Computed values

With rev-vdW-DF2 on r2SCAN+rVV10 geometries, we obtain for the reaction Si-O + H2S → Si-SH + H-O of one molecule with one Si-O bond in low-k organosilicate glass (SiCOH) with a 1:3 CH3:Si ratio (Si30C10O55H30 supercell) (a single typical 1.6 Å bond between the attacked Si (bound to 4 O) and the leaving O (bound to 2 Si, bond angle 145°)) (remark: not checked against measurements; the glass is a bond-switching model) a relative energy ΔE of the reactant complex (free gas + empty glass = 0) of -0.29 eV.
Calculations on the reaction Si-O + NH3 → Si-NH2 + H-O of one molecule with one Si-O bond in amorphous CaMgSi2O6 (at one 1.68 Å bond picked as typical, with the attacked Si bonded to 4 O, and the leaving O to 2 Si and 1 Mg at angles of 96° and 126° to the bond) with r2SCAN+rVV10 (remark: not checked against measurements; a learned potential made the glass; other bonds change too; the search is unsure in glasses with a metal; includes a lasting rearrangement of the glass) yield a relative energy ΔE of the reactant complex (free gas + empty glass = 0) of 1.02 eV.
With r2SCAN+rVV10, we obtain for the reaction Ge-Ge + CH3OH → Ge-OCH3 + H-Ge of one molecule with one Ge-Ge bond in glassy GeSe (typical single bond, r = 2.6 Å, attacked Ge (3 Se, 1 Ge), leaving Ge (2 Se, 1 Ge, at 94° and 103° to the bond)) (remark: not checked against measurements; a learned potential made the glass) a relative energy ΔE of the reactant complex (free gas + empty glass = 0) of 0.14 eV.
Calculations on the reaction Si-O + NH3 → Si-NH2 + H-O of one molecule with one Si-O bond in glassy La2Si2O7 (for cleavage of one typical Si–O bond of length 1.61 Å, Si center bound to 4 O, departing O bound to 1 Si and 2 La, angles at O of 95° and 139° to the bond) with PBE0-D3(BJ) on r2SCAN+rVV10 geometries (remark: not checked against measurements; a learned potential made the glass; other bonds change too; the search is unsure in glasses with a metal) yield a relative energy ΔE of the reactant complex (free gas + empty glass = 0) of 0.02 eV.
Calculations on the reaction S-S + NH3 → S-NH2 + H-S of one molecule with one S-S bond in amorphous GeS2 (at one 2.06 Å bond picked as typical, with the attacked S bonded to 1 S and 1 Ge, and the leaving S to 1 S and 1 Ge at an angle of 94° to the bond) with rev-vdW-DF2 on r2SCAN+rVV10 geometries (remark: not checked against measurements; a learned potential made the glass; other bonds change too; includes a lasting rearrangement of the glass) yield a relative energy ΔE of the reactant complex (free gas + empty glass = 0) of -0.31 eV.
With rev-vdW-DF2 on r2SCAN+rVV10 geometries, we obtain for the reaction Sn-O + H2 → Sn-H + H-O of one molecule with one Sn-O bond in glassy ZnSnO3 (single site chosen for a low-energy product: bond length 1.96 Å, Sn under attack bound to 5 O, departing O bound to 1 Sn and 2 Zn with angles of 110° and 112° to that bond) (remark: not checked against measurements; a learned potential made the glass; the search is unsure in glasses with a metal) a relative energy ΔE of the reactant complex (free gas + empty glass = 0) of 0.69 eV.
With r2SCAN+rVV10, we obtain for the reaction Si-O + HBr → Si-Br + H-O of one molecule with one Si-O bond in a-SiOCN containing 11 at.% H (Si40O40N18C10H14 cell) (cleavage of one 1.67 Å bond chosen for a low-lying product, between an attacked Si bonded to 3 O and 1 C and a leaving O bridging 2 Si at an angle of 153°) (remark: not checked against measurements; the glass is a bond-switching model) a relative energy ΔE of the reactant complex (free gas + empty glass = 0) of -0.58 eV.
Calculations on the reaction Si-C + H2S → Si-SH + H-C of one molecule with one Si-C bond in hydrogenated a-SiC containing 42 atom % H (Si40C44H60 supercell) (one representative site: d(Si–C) = 1.88 Å, attacked Si neighbors 4 C, leaving C neighbors 2 H + 2 Si, ∠Si–C–X = 107°, 108°, 111° from this bond) with r2SCAN+rVV10 (remark: not checked against measurements; the glass is a bond-switching model) yield a relative energy ΔE of the reactant complex (free gas + empty glass = 0) of -0.23 eV.
Calculations on the reaction Si-O + H2 → Si-H + H-O of one molecule with one Si-O bond in glassy Hf2Si2O5N2 (at a typical Si–O–Si linkage of 132°, breaking bond 1.63 Å, target Si bonded to 1 O and 3 N, leaving O to 2 Si) with r2SCAN+rVV10 (remark: not checked against measurements; a learned potential made the glass; the search is unsure in glasses with a metal) yield a relative energy ΔE of the reactant complex (free gas + empty glass = 0) of -0.23 eV.
Calculations on the reaction Zn-O + HF → Zn-F + H-O of one molecule with one Zn-O bond in glassy Zn2SiO4 (one representative scissile bond (2.05 Å), attacked Zn centre bound to 4 O, leaving-group O bound to 1 Si and 2 Zn at 104° and 116° to the scissile bond) with PBE0-D3(BJ) on r2SCAN+rVV10 geometries (remark: not checked against measurements; a learned potential made the glass; the search is unsure in glasses with a metal) yield a relative energy ΔE of the reactant complex (free gas + empty glass = 0) of -0.13 eV.
Calculations on the reaction P-O + HBr → P-Br + H-O of one molecule with one P-O bond in PSG with a 1:8 P:Si atomic ratio (modeled as Si32P4O74) (single P–O bond (1.58 Å) chosen for low TS and product energies, attacked P with 4 O neighbours, leaving O with 1 P and 1 Si neighbours at an angle of 143° to the bond) with PBE0-D3(BJ) on r2SCAN+rVV10 geometries (remark: not checked against measurements; the glass is a bond-switching model) yield a relative energy ΔE of the reactant complex (free gas + empty glass = 0) of 0.16 eV.
With rev-vdW-DF2 on r2SCAN+rVV10 geometries, we obtain for the reaction Se-Se + H2O → Se-OH + H-Se of one molecule with one Se-Se bond in amorphous As2Se3 (at one 2.46 Å bond picked for a low transition state, with the attacked Se bonded to 1 As and 1 Se, and the leaving Se to 1 As and 1 Se at an angle of 80° to the bond) (remark: not checked against measurements; a learned potential made the glass) a relative energy ΔE of the reactant complex (free gas + empty glass = 0) of -0.25 eV.